formula, space group, case, functional, remark, surface energy [J/m2]
NaCl-type ThGe, -, (100) slab, DFT (PBEsol), -, 1.01
tetragonal titanium(IV) oxysulfate (TiO(SO4)), P4/n, (101) slab, r2SCAN+U+rVV10, -, 0.75
cubic Mn3Co8Si5, Pm-3m, (211) slab, r2SCAN meta-GGA, -, 2.55
trigonal YGa3Te6, P-31c, (10-11) slab, r2SCAN+rVV10, -, 0.41
orthorhombic NaTaPd6, Pmmn, (001) slab, r2SCAN meta-GGA, -, 0.90
cubic lithium gallium nitride (Li3GaN2), Ia-3, (111) slab, r2SCAN meta-GGA, -, 0.95
monoclinic sodium hafnate (Na2HfO3), C2/m, (10-1) slab, r2SCAN+rVV10, -, 1.01
orthorhombic TaGaB, Cmcm, (010) slab, r2SCAN meta-GGA, -, 1.15
trigonal Yb4Mg2Sb2S3, P-3m1, (01-14) slab, r2SCAN+rVV10, -, 0.66
cubic Er4Ir7Ge6, Im-3m, (211) slab, r2SCAN meta-GGA, -, 1.85
hexagonal KNbS2, P63/mmc, (0001) slab, r2SCAN meta-GGA, may be polar, 1.17
triclinic CsZn4Ga5Te3Se3S6, P1, (1-10) slab, r2SCAN+rVV10, -, 0.52
Hf7N, P63/mmc, (11-23) surface, DFT (PBEsol), -, 2.18
monoclinic LiAl16Te8S16, Cm, (010) slab, r2SCAN meta-GGA, perhaps lowered by a distortion, 0.75
half-Heusler zirconium nickel tin, -, "(110) slab, ISPIN = 1", r2SCAN meta-GGA, -, 2.03
monoclinic CaLaScHfO6, P21, (112) slab, r2SCAN meta-GGA, -, 1.39
hexagonal Re3B4, P63/mmc, (10-13) slab, r2SCAN meta-GGA, -, 2.64
spinel magnesium indium selenide, -, (100) slab, r2SCAN+rVV10, may be polar, 0.68
orthorhombic LaPtGa2, Cmcm, (112) slab, r2SCAN meta-GGA, -, 1.06
Mo3Sb, Pm-3n, (100) surface, r2SCAN meta-GGA, -, 1.72
orthorhombic PaO(BO3), Pmma, (101) slab, r2SCAN+rVV10, -, 0.94
monoclinic Ta6Ga2Ge9As, C2, (110) slab, r2SCAN meta-GGA, -, 1.57
triclinic SrY4Si3O13, P1, (01-1) slab, r2SCAN meta-GGA, -, 1.32
monoclinic Li5AlTe4, P21/m, (101) slab, r2SCAN meta-GGA, -, 0.23
tetragonal UCo2B2, I4/mmm, (001) slab, r2SCAN meta-GGA, -, 2.20
cubic RhIrP, F-43m, (100) slab, r2SCAN meta-GGA, -, 1.98
orthorhombic TaMo2Te5I, Pmmn, (010) slab, r2SCAN meta-GGA, -, 0.05
RbWO3, Pm-3m, (100) surface, DFT (PBEsol), -, 0.90
rhombohedral Bi8Se9, R-3m, (0001) slab, r2SCAN+rVV10, -, 0.15
tetragonal Ba2Sc8Ir5Al3, I4/mmm, (001) slab, DFT (PBEsol), -, 0.22
orthorhombic La3NTe3, Pnma, (101) slab, r2SCAN+rVV10, -, 0.50
monoclinic Hf2V2Si3, P21/c, (11-1) slab, r2SCAN meta-GGA, -, 2.37